DFT results

compound	space group	system	functional	remark	result
ordered InP0.5Sb0.5	P-4m2, tetragonal	-	PBE	-	V/N 31 Å3/atom
PbSiS4	I-4	-	PET-OMat-S (machine-learned potential)	doubtful: it relaxed to a cell whose proportions differ from the given one's by over 8%	Voigt–Reuss–Hill shear modulus 7.50 GPa; Young's modulus E in the Hill approximation 18.64 GPa; elastic stiffness constant C11 23.52 GPa; elastic stiffness constant C12 -0.63 GPa; elastic stiffness constant C13 12.14 GPa; elastic stiffness constant C33 20.75 GPa
rock-salt ZrN	-	-	MACE-MPA-0 (machine-learned potential)	without LO-TO splitting	maximum zone-center phonon frequency (no LO-TO splitting) 413 1/cm
LiFeC2O6	R32, rhombohedral	-	PET-OMat-S (machine-learned potential)	without LO-TO splitting	maximum zone-center phonon frequency (no LO-TO splitting) 1388 1/cm
MnFe	P4/mmm	-	PBEsol	doubtful; without LO-TO splitting	maximum zone-center phonon frequency (no LO-TO splitting) 170 1/cm
PdNi2	I4/mmm, tetragonal	antiferromagnetic order between adjacent (100) planes	PBE	-	net spin moment 0.0 μ_B/atom
PtAu2NiSi4	Pm, monoclinic	-	AM05	-	density of electronic states g(E) within roughly 0.2 eV on either side of the Fermi level 0.288 states/eV per atom
In3Bi	Fm-3m, cubic	-	PBEsol	-	mass density 8.351 g/cm³; mean nearest-neighbour (NN) spacing 3.294 Å; a-axis lattice constant 7.607 Å; avg. NN distance at the In site (8 neighbors) 3.294 Å
CrAsCl	P3m1, trigonal	-	LDA	not the ground state	density of electronic states g(E) within roughly 0.2 eV on either side of the Fermi level 1.438 states/eV per atom; Fermi velocity averaged over the Fermi surface 1.456 10⁵ m/s; spin polarization near E_F 63.13 %; largest single-site spin moment (m_max) 2.676 Bohr magnetons
ordered TlCl0.5I0.5	Amm2, orthorhombic	-	LDA	-	m_h* (harmonic average over directions) 0.353 m_e
CaPbS2	R-3m, rhombohedral	-	PBEsol	-	V/N 24 Å3/atom
MoZr5N6	P-6m2, hexagonal	-	PET-OMAD-S (machine-learned potential)	-	formation enthalpy -1.7 eV atom⁻¹
ordered In0.5Ga0.5N	P3m1, trigonal	-	PET-OMAD-S (machine-learned potential)	without LO-TO splitting	maximum zone-center phonon frequency (no LO-TO splitting) 640 1/cm
NbMoTe4	Cm, monoclinic	-	rev-vdW-DF2	-	formation enthalpy -0.4 eV atom⁻¹
NbP	Fm-3m, cubic	-	PBE	-	formation enthalpy -0.6 eV atom⁻¹
cubic LaH2	-	-	PBEsol	without LO-TO splitting	maximum zone-center phonon frequency (no LO-TO splitting) 962 1/cm